Simulation summary

| crystal | system | method | remark | result |
|---|---|---|---|---|
| hydroxylated monoclinic HfO2(-111), with 2.3 terminal OH and 2.3 bridging OH per nm² | etch step *Hf + *OH + HF(g) + H2O(g) → *Hf-F + H2O(g) + H2O(g) (HF turning OH into H2O, with H2O as the proton's relay), 1.31 nm² cell | HSE06-D3(BJ)//r2SCAN+rVV10 | not checked against measurements; a better way to the gas may need less | desorption energy of both gaseous products 2.36 eV |
| the (10-15)[1-210] symmetric tilt grain boundary in hcp Ru | - | DFT-r2SCAN | this method missed its lab check | grain boundary energy 1.834 J/m²; excess volume per area 0.25 Å |
| β-Si3N4(0001) with 6.0 OH/nm² and 6.0 NH/nm² | reaction O-H* + SiMe3(NMe2) → O-SiMe3* + HNMe2 (SiMe3(NMe2) = (dimethylamino)trimethylsilane), 1.50 nm² cell, gas at 10 Pa | transition-state theory on rev-vdW-DF2//r2SCAN+rVV10 | this method missed its lab check on sticking probabilities; a higher saddle may lie on the way; the saddle covers only part of the step; the slab has a lower form | log10 of the net rate per site in s⁻¹, ignoring competing reactions (150 °C) -2.0; log10 of the net rate per site in s⁻¹, ignoring competing reactions (250 °C) -2.2; log10 of the net rate per site in s⁻¹, ignoring competing reactions (350 °C) -2.3; log10 of the net rate per site in s⁻¹, ignoring competing reactions (450 °C) -2.3 |
| CH3CHCH2* → CH2CHCH2* + H* on Ir(211) already carrying 3.7 × 10¹⁴ O adatoms/cm² | 1.09 nm² cell | optB88-vdW//rev-vdW-DF2 | the same calculation in rev-vdW-DF2 missed its lab check on clean surfaces' barriers; the barrier may be too high, as the path starts above the reactants' lowest state | activation barrier from the adsorbed reactant 0.60 eV; reverse activation barrier from the separately adsorbed products 0.85 eV; energy of the transition state less that on the clean surface, both relative to the gas 0.98 eV |
| hydrogen interstitial (H_i) in amorphous In-Ga oxide with In:Ga = 1:2 | 180-atom sample no. 7, Fermi level at the conduction band minimum, against ½H2 | HSE06 (relaxed in HSE06) | a learned potential made the glass; the activation energy is too high, to judge by measurements | lowest formation energy plus long-range migration barrier (charge +1) 0.52 eV |
| Mn substituting for Ru at the coincidence interface of RuAl(110) with N-terminated TiN(111) | one solute atom per 1.64 nm², matched at 13:21 surface cells, rotated by 11.3°, TiN strained by 1.7% and -1.2% | RPBE | the same calculation in r2SCAN missed its lab check; an idealized interface, with no sites tried inside the TiN | Rice-Wang change in the work of separation per solute atom (negative if embrittling) (solute on the TiN fracture surface) 0.18 eV |
| gas-phase reaction GeCl3(OSiH3) → GeCl3 + OSiH3 | - | PBE0-D3(BJ) | - | Ge-O distance to the leaving ligand in the reactant 1.728 Å; total Wiberg-Mayer bond order to the leaving ligand 0.80; relaxed force constant of the bond that breaks 439 N/m; Bader charge on the leaving ligand in the reactant -0.61 e; electronic dissociation energy to unrelaxed fragments 415 kJ/mol |
| amorphous SiO2 with 4.1 OH per nm², carrying the product of O-H* + Ru(PhEt)(Et-chd) → O-Ru(PhEt)(Et-chd·H)* | reaction Ru(PhEt)(Et-chd·H)* + H2 → Ru(Et-chd·H)(H2)* + PhEt, 1.45 nm² cell, gas at 10 Pa | transition-state theory on HSE06-D3(BJ)//r2SCAN+rVV10 | not checked against measurements; a lower path may exist; from a constrained structure, not a true saddle; one patch of a glass that a learned potential made; the precursor's own reaction is doubtful; the slab has a lower form; with estimated vibrations | log10 of the rate constant of the reaction from the adsorbed state in s⁻¹ (250 °C) -6.8 |
| bare TiN(100) versus amorphous SiO2 with 4.1 OH per nm² | initial uptake of Mo(C6H6)2 after the inhibitor (dimethylamino)trimethylsilane (100 Pa; a full layer wherever it stays), precursor at 10 Pa | transition-state theory on rev-vdW-DF2//r2SCAN+rVV10 (no better than guessing on published processes) | this method missed its lab check on sticking probabilities; first steps on ideal surfaces, not a film's selectivity; one patch of a glass that a learned potential made; the limits are for a further step that takes 1 s or no time; the slab has a lower form; this approach missed its lab check on selectivity; uptake on SiO2 is rough | lower limit of log10 of the uptake rate on TiN(100) over that on SiO2 (150 °C) 30.5; lower limit of log10 of the uptake rate on TiN(100) over that on SiO2 (250 °C) 24.8; upper limit of log10 of the uptake rate on TiN(100) over that on SiO2 (150 °C) 31.7; upper limit of log10 of the uptake rate on TiN(100) over that on SiO2 (250 °C) 28.3 |
| the gas-phase dissociative ionization e⁻ + WCl5(NCMe) → WCl5⁺ + MeCN + 2 e⁻ | NCMe: acetonitrile | ωB97M-V//ωB97X-D3(BJ) | not checked against measurements | thermochemical threshold energy at 0 K 9.63 eV |
| gas-phase reaction Hf(GeH3)Cl3 → HfCl3 + GeH3 | - | a collision-limit estimate on ωB97M(2)//PBE0-D3(BJ) | not checked against measurements | log10 of an upper bound on the high-pressure rate constant in s⁻¹ (200 °C) -10.2; log10 of an upper bound on the high-pressure rate constant in s⁻¹ (300 °C) -5.3; log10 of an upper bound on the high-pressure rate constant in s⁻¹ (400 °C) -1.8 |
| unpassivated a-Al2O3 slab without adsorbates | reaction HfCl4 → HfCl3* + Cl* at a full inhibitor layer of (dimethylamino)trimethylsilane (bound by SiMe3(NMe2) → SiC4H12N* + CH3*; 0.9 per nm²), 1.11 nm² cell | ωB97M-V//r2SCAN+rVV10 | not checked against measurements; an unconfirmed saddle; one patch of a glass that a learned potential made | transition-state energy (relative to the separated reactants) -1.95 eV; activation barrier (from the adsorbed state) 0.82 eV; shift of the transition-state energy by the inhibitor (inhibited less uninhibited surface, each at its best site) 0.76 eV |